r2SCAN run on molybdenum iron boride(201) slab (P4/mbm), outermost layer B, subsurface Mo finished: out-of-plane displacement of outer boron atoms (positive away from the slab centre) = -0.07 Å
r2SCAN run on MnAsS(110) slab (Pmn2_1), outermost layer AsS, subsurface Mn finished: out-of-plane displacement of outer arsenic atoms (positive away from the slab centre) = 0.01 Å, out-of-plane displacement of outer sulfur atoms (positive away from the slab centre) = 0.07 Å